DFT results

According to r²SCAN+D4, CNCl [R3m] has a D$_{calc}$ of 1.73 g/cm3 and a decomposition energy (negative if stable) of 458 meV atom⁻¹. At the DFT (PBE) level, Ti$_{5}$PdSb$_{2}$ [I4/mcm] shows a D$_{calc}$ of 6.80 g/cm3, a decomposition energy (negative if stable) of 3 meV atom⁻¹, a cohesive energy per atom of 4.93 eV per atom and a total DOS at the Fermi energy of 1.36 per eV per atom. According to DFT (r2SCAN), RbBS3 [P21/c] has a D$_{calc}$ of 2.67 g/cm3, a decomposition energy (negative if stable) of -1 meV atom⁻¹ and a cohesive energy per atom of 4.00 eV per atom. Experiment gives ThV2O7 (β, Pnnm) a density of 5.15 g/cm³. According to DFT (PBE), ThV$_{2}$O$_{7}$ [P6$_{3}$/mmc] has a D$_{calc}$ of 3.18 g/cm3, a decomposition energy (negative if stable) of -18 meV atom⁻¹ and a cohesive energy per atom of 6.76 eV per atom.